First-principles data

* IrRh6Zn (P4/mmm), Va_Ir^0, 32-atom supercell: r2SCAN-L near-Fermi-level density of states (DOS, window half-width ≈ 0.4 eV) 1.157 states/eV per atom
* Ga4Al2N3P3 (P2): DFT (r2SCAN) a 4.971 Å, b 4.942 Å, unit-cell parameter c 7.849 Å
* Mo2GaB (P63/mmc): DFT-PBEsol C33 269.9 GPa, C44 170.7 GPa, ν (Hill average) 0.282, polycrystalline longitudinal sound velocity 6.414 km/s, vt (polycrystal) 3.536 km/s, Debye temperature from elastic constants 494.9 K
* YMn3Al3GaO12 (R-3): r2SCAN+rVV10 (remark: not the ground state) average volume per atom 9.3 Å3/atom
* Sr3B2O6 (R-3c), Ge_B, sublattice concentration 1/8: PET-OMat-S (machine-learned potential) substitutional energy 4.02 eV
* GaBNP (P3m1), (11-20) surface, 9.5 Å film: HSE12s+SOC calculated VBM–CBM gap 2.08 eV
* Y5RuCu4(110) (P4/mmm), 7.2-Å-thick slab: hybrid DFT (HSE06) work function Φ 3.31 eV
* MgLaPt (P4/nmm): DFT-PBEsol average volume per atom 22.9 Å3/atom
* Sr2ScO3F (P4/nmm), (100) surface, 10.1 Å film: DFT (r2SCAN) electron affinity (EA) 0.96 eV
* Sc3HfC2S2(11-20) (P3m1), 8.5-Å-thick slab: DFT-PBEsol near-Fermi-level density of states (DOS, window half-width ≈ 0.2 eV) 0.254 states/eV per atom
* Ti2Pt3S5Se5 (P3m1), neutral S-on-Ti antisite (next to 6 S), 45-atom cell: rVV10 near-Fermi-level density of states (DOS, window half-width ≈ 0.4 eV) 0.310 states/eV per atom
* Ti2Mo6CN3 (C2), Va_N^0 (next to 6 Mo), 36-atom supercell, elemental reference states: hybrid DFT (HSE06) (remark: doubtful: it includes the strain energy of another functional's geometry) energy of formation 1.72 eV
* B-V2O5 (C2/c), Pt substituting for V, 12.5% Pt: hybrid DFT (HSE06) calculated max. energy gap near EF 1.258 eV, calculated E_LUMO − E_HOMO 0.941 eV, net spin magnetic moment per cell 1 Bohr magnetons, highest spin moment of any atom 0.418 Bohr magnetons [experiment: undoped V2O5 (Pmmn): band gap 2.23 eV]
* Hf4Fe (I4/m): DFT (LDA) near-Fermi-level density of states (DOS, window half-width ≈ 0.2 eV) 1.174 states/eV per atom, spin polarization near the Fermi level 0.85 %, highest spin moment of any atom 0.262 Bohr magnetons
* Hf2AgZn2 (P4/mbm): r2SCAN+rVV10 near-Fermi-level density of states (DOS, window half-width ≈ 0.2 eV) 0.567 states/eV per atom
* PbSnSe2 (R3m), atomically thin sheet, 4-layer: DFT (LDA) calculated VBM–CBM gap 0.00 eV
* AgTaS3 (Cmcm): OFR2 calculated VBM–CBM gap 0.00 eV
* Ti8Nb (I4/mmm), (001) surface, 8.0 Å film: r2SCAN+SOC near-Fermi-level density of states (DOS, window half-width ≈ 0.2 eV) 1.833 states/eV per atom
* W2Ru3Co3 (P-6m2): DFT (LDA) near-Fermi-level density of states (DOS, window half-width ≈ 0.4 eV) 0.967 states/eV per atom
* TaCo2 (Fd-3m), As_Co, sublattice concentration 1/16: DFT-PBEsol a 6.663 Å, mean distance between the dopant and its 6 nearest neighbours 2.362 Å, lattice volume change on a per-atom basis 0.878 %
* Ti6AlGaC (F-43m): DFT (r2SCAN) near-Fermi-level density of states (DOS, window half-width ≈ 0.4 eV) 0.931 states/eV per atom, spin polarization near the Fermi level -15.40 %, highest spin moment of any atom 0.304 Bohr magnetons, mixing energy relative to Ti6Ga2C and Ti6Al2C in the Fm-3m structure 1.258 meV per atom
* D022 TaPd3, Re_Pd (site 2 of 2), dopant: Re, 16.7%: DFT (r2SCAN) a 3.988 Å, unit-cell parameter c 7.700 Å, mean distance between the dopant and its 12 nearest neighbours 2.786 Å, lattice volume change on a per-atom basis 0.859 %
* PNO (P32), C_N, dopant: C, 11.1%: HISS calculated max. energy gap near EF 3.663 eV, calculated E_LUMO − E_HOMO 3.101 eV, net spin magnetic moment per cell 1 Bohr magnetons, highest spin moment of any atom 0.434 Bohr magnetons
* LaTlSSe(11-20) (R3m), 8.6-Å-thick slab: rMS-RPBEl electron affinity (EA) 2.12 eV